We ran vdW-DF2 on EtSH adsorbed on bare θ-TaN(0001), ending in Ta (coverage 1.12 per nm², reacted: split into C2H5 (on Ta), S (on Ta) and H (on Ta), 1 S-C and 1 S-H bonds opened) (remark: the same calculation in r2SCAN+rVV10 missed its lab check; the surface is metastable, as it has a lower form; other products may be lower) and found that its E_ads for reactive adsorption from the gas phase (negative if exothermic) is -5.10 eV.
We ran LDA on a rutile TiO₂ supercell (8 formula units) with 1 Hf substituting for Ti ((001) film at +2% biaxial strain, space group C2, the ideal rutile cell's axes a ≤ b, single domain at 0 K and fixed strain) (remark: the same calculation in r2SCAN+rVV10 missed its lab check; functionals disagree on how polar it is; the cell is polar, so this may be a frozen ferroelectric's response; undoped rutile TiO2 comes out much too soft) and found that its Tr(ε_static)/3 is 280, its out-of-plane ε(0) is 210, its static κ along the a axis is 316, its static εr along b is 316 and its static dielectric constant along c is 210.
When the gas-phase dissociative electron attachment e⁻ + HiPr-fmd → (CH3)2CHNCHNH⁻ + iPr (parent molecule: N,N'-diisopropylformamidine) is calculated with PBE0-D3(BJ)//ωB97X-D3(BJ) (remark: not checked against measurements), the thermochemical threshold Eth(0 K) is 1.49 eV.
When an aluminum–vacancy defect pair (Al_Zn–Vac_Zn) in zincite (zinc oxide) (charge +1, spin 1, about Cs symmetry, nucleus: O with 3 Zn at 2.00 to 2.01 Å, with the most spin, mean of 2 alike) is calculated with PBEsol on HSE06 geometries, the ¹⁷O hyperfine coupling (Axx + Ayy + Azz)/3 is -8.72 MHz, the electron–nuclear dipolar coupling constant T for ¹⁷O (A∥ = A_iso + 2T) is -28.2 MHz, the nuclear quadrupole coupling constant of ¹⁷O is -2.98 MHz and the Voronoi atomic spin population ρ is 0.423 electrons.
We ran RPBE//rev-vdW-DF2 on CH₃ adsorbed on the Al/Ni-terminated (110) surface of NiAl precovered with Al at 12.8 nm⁻² (0.94 nm² cell) (remark: the same calculation in rev-vdW-DF2 missed its lab check on clean surfaces; the surface itself rearranges) and found that its binding energy to the surface (negative if bound) is -2.12 eV and its ΔΔE_ads vs. clean surface (positive = weaker binding) is -1.00 eV.
When Mo(NH)(PF₃)₃* dissociation to MoN(PF₃)₃* and H* on the Mo/N termination of β-Mo₂N(001) is calculated with harmonic transition-state theory on optB88-vdW//rev-vdW-DF2 (remark: the same calculation in rev-vdW-DF2 missed its lab check on barriers; the program warned about an electronic state), the 300 °C reverse rate constant per site at unit coverages, log10(k/s⁻¹) is 5.6.
We ran r²SCAN+rVV10 on a gain peak (mostly the C-H stretch of CH bonded to two C) in the infrared difference spectrum (after less before, reacting groups only, field normal to the surface, 20 cm-1 line width) of the step O-H* + SiPh(OMe)3 → O-SiPh(OMe)2* + MeOH on α-cristobalite SiO₂(101) slab bearing 4.9 single silanols (≡Si-OH) per square nanometer of surface (1.6 nm² cell) (remark: such values missed their lab check in r2SCAN+rVV10; the product may have lower forms) and found that its harmonic wavenumber is 3173 1/cm.
We ran ωB97M-V/C-PCM//B3LYP-D4 on the aqueous-phase hydrolysis of the Ga-P linkage by H₃O⁺ in the Ga(OH)₂(H₂O)-PH₂ cluster representing GaP (no further explicit waters, etchant at 1 mol/L, hydrolysis) (remark: this method missed its lab check; the change with temperature is unreliable; the metal has fewer neighbors than in many solids, so may react far more easily than its film; the metal may hold too few waters; with so few waters the separated reactants lie too high, so the etchant seems too reactive; ωB97M-V's barriers on metals are below measured ones) and found that its common logarithm of the transition-state theory (TST) rate per bond per second in 1 molar etchant at 80 °C is 1.0 and its common logarithm of the transition-state theory (TST) rate per bond per second in 1 molar etchant at 160 °C is 3.1.
When the gas-phase dissociative ionization e⁻ + EtOH → CH3CHOH + H⁺ + 2 e⁻ (parent molecule: ethanol) is calculated with r²SCAN-D4//ωB97X-D3(BJ), the thermochemical threshold Eth(0 K) is 17.36 eV.
When the gas-phase reaction Sn(OtBu)2 → Sn(OtBu) + OtBu is calculated with a collision-limit estimate on ωB97M-V//PBE0-D3(BJ) (remark: not checked against measurements), the log10(k∞,max/s⁻¹) at 200 °C is -18.2, the log10(k∞,max/s⁻¹) at 300 °C is -11.5 and the log10(k∞,max/s⁻¹) at 400 °C is -6.8.
When the etch reaction Ir(s) + 2 HCl(g) + CO(g) → IrCl2(CO)(g) + H2(g) of bulk iridium in Fm-3m is calculated with rev-vdW-DF2//r²SCAN+rVV10 (remark: only r2SCAN+rVV10 has a lab check's verdict), the overall ΔE per removed atom is 1.23 eV.
When an isolated H⁰–O⁰ atom pair (lowest electronic state found, relative to the separate atoms) is calculated with scalar-relativistic PBE0 (remark: not checked against measurements), the V(r = 0.6 Å) is 4.725 eV, the V(r = 0.7 Å) is -0.926 eV and the V(r = 0.8 Å) is -3.473 eV.
When the gas-phase dissociation Ge(NMe2)2 → Ge(NMe2) + NMe2 is calculated with r²SCAN-D4//ωB97X-D3(BJ) (remark: not checked against measurements), the bond cleavage energy at 0 K is 2.68 eV.
We ran ωB97M-V/SMD//B3LYP-D4 on the second transition state in the aqueous cleavage of the Si-O bond of Si(C2H5)(OH)2-OSiH3 (a cluster model of a low-k film or a silane's monolayer) by HF (3 further explicit waters, etchant at 1 mol/L, associative path; at this point: H transfer) and found that its Wiberg bond order between the central Si and the leaving O is 0.41, its q_IAO(central Si) is 1.82 e and its q_IAO(leaving O) is -0.93 e.
When gaseous SnCl4(NHMe2) is calculated with PBE0-D3(BJ), the molecular dipole moment is 6.62 D, the orbital energy of the HOMO is -8.56 eV, the theoretical ΔE_HOMO-LUMO is 5.98 eV, the ZPE is 265.9 kJ mol⁻¹, the S°_298 is 473 J/(mol K) and the harmonic frequency of the strongest IR band is 364 1/cm.
When the gas-phase EI fragmentation pathway WCl₂(NH₂) + e⁻ → [WCl₂]⁺ + NH₂ + 2e⁻ is calculated with PBE0-D3(BJ)//ωB97X-D3(BJ) (remark: not checked against measurements), the thermochemical threshold Eth(0 K) is 12.25 eV.
When a Cl atom (bonded to Ti; Cl-Ti 2.25 Å) of intact adsorbed TiCl4 on amorphous Al₂O₃ surface with F at an areal density of 7.2 atoms/nm² (coverage 0.90 per nm²) is calculated with HSE06 ΔSCF on r²SCAN+rVV10 geometries (remark: not checked against measurements; one small patch, and a learned potential made the glass; the surface is metastable, as it has a lower form; partly dissociated, with a bond stretched by over 18%; a bond of the surface opens), the EB(Cl 2p3/2) − EB(Cl 2p3/2, Cl bonded to Ti in TiCl₄ gas) is -1.27 eV.
When the gas-phase dissociative ionization e⁻ + GaHEt → GaEt⁺ + H + 2 e⁻ is calculated with B2GP-PLYP-D3(BJ)//ωB97X-D3(BJ) (remark: not checked against measurements), the thermochemical threshold Eth(0 K) is 8.93 eV.
We ran r²SCAN with semicore states on an O atom (bonded to 4 In at 2.14 to 2.40 Å) in amorphous multicomponent oxide with In, Ga and Zn cations in a mole ratio of 10:1:1 (defect-free, quenched sample 2) (remark: such values missed their lab check; a learned potential made the glass) and found that its ¹⁷O quadrupolar coupling constant C_Q is 3.70 MHz.
When the reaction CHC* → CH* + C* on Ru(0001) precovered with 3.9 CO per nm² (1.02 nm² cell) is calculated with optB88-vdW//rev-vdW-DF2 (remark: the same calculation in rev-vdW-DF2 missed its lab check on clean surfaces' barriers), the activation energy from the adsorbed reactant is 1.04 eV, the reverse activation barrier from the separately adsorbed products is 1.22 eV and the coverage-induced shift of the transition-state energy from its clean-surface value, both relative to the gas phase is 0.12 eV.
We ran LAK on r²SCAN geometries on an In atom (neighbours O at 2.01, 2.06, 2.07 and 2.10 Å; nearest metal Zn at 3.25 Å; 4.76 Å from the defect) at an O vacancy (charge +1; the missing O was bonded to 2 In and 1 Ga; nearest metals Ga at 1.7 Å, In at 2.3 Å, In at 2.3 Å, Ga at 3.3 Å and Zn at 3.3 Å) in amorphous InGaZnO4 of low density (4.75 g/cm³) (remark: a learned potential made the glass; this form is never the stable one in HSE06) and found that its spin-up minus spin-down s-electron count in the atomic PAW sphere is 0.006 electrons, its atomic p spin population (PAW sphere) is 0.003 electrons and its l = 2 spin population in the atom's PAW augmentation sphere is 0.001 electrons.
When the pre-reaction complex of the gas-phase reaction HF + Si(NH₂)₄ → NH₃ + SiF(NH₂)₃ (singlet; second reactant: a molecular model of an amino group; surface modeled: silicon nitride) is calculated with r²SCAN-D4//ωB97X-D3(BJ) (remark: not checked against measurements), the enthalpy relative to the separated reactants at 298 K is -56.4 kJ mol⁻¹.
We ran rev-vdW-DF2 on r²SCAN+rVV10 geometries on a single Mg atom on freestanding graphene with a double vacancy (remark: the same calculation in r2SCAN+rVV10 missed its lab check) and found that its E_sheet + E_free atom − E_sheet+atom at the most stable site is 1.09 eV, its energy at the penetration transition state, referenced to the free atom is -0.62 eV, its energy of the lowest-energy site referenced to the adatom on the pristine sheet is -0.94 eV and its transition-state energy for passing through the sheet, relative to an adatom on the pristine sheet is -0.46 eV.
When cleavage of SiCl₃CH₃* into CH₃* and SiCl₃* on PtSi(011) terminated by Si (axis convention b < a < c) is calculated with rev-vdW-DF2 (remark: not checked against measurements), the reaction energy with each species adsorbed separately is -1.28 eV.